r2SCAN predicts that Al1 Ir1 O4 (space group #109) (under uniaxial strain of +1% in the [110] direction) has a computed band gap of 0.00 eV.
r2SCAN+SOC gives Ge4 Mo1 Ti2 V4 W1 (space group #8) (remark: doubtful: it includes the strain energy of another functional's geometry) an E<sub>form</sub> of -0.12 eV/atom.